With rev-vdW-DF2, we obtain for the reaction RhO(hfac)* → Rh(hfac)* + O* on the rhodium (100) surface (hfac: hexafluoroacetylacetonate) (remark: this method puts whole depositions too far uphill; a bond is so stretched that an adsorbate may be little more than its pieces) a reaction energy at infinite separation of the adsorbed species of 0.17 eV.
With r²SCAN ΔSCF on r²SCAN+rVV10 geometries, we obtain for an O atom (bonded to C, and to Ta of the surface; one of 4 alike) of intact adsorbed dicobalt hexacarbonyl tert-butylacetylene on clean (100) facet of the cubic polymorph of TaN (distorted structure) (adsorbed at an areal density of 0.65/nm²) (remark: not checked against measurements; the thin slab distorts; the surface is metastable, as it has a lower form; a lower magnetic state wasn't used; partly dissociated, with a bond stretched by over 18%; the slab is probably too thin, so it may be 0.4 eV off) a ΔE_B(O 1s) + Φ(adsorbate-free surface), relative to gaseous Co2(CO)6(HC≡CtBu), O bonded to C of -4.20 eV, an initial-state part of the O 1s shift (relative to O bonded to C in gaseous CCTBA, after adding the adsorbate-free surface's work function) of -1.82 eV and a final-state (screening) part of the O 1s shift (relative to O bonded to C in gaseous CCTBA, after adding the adsorbate-free surface's work function) of -2.38 eV.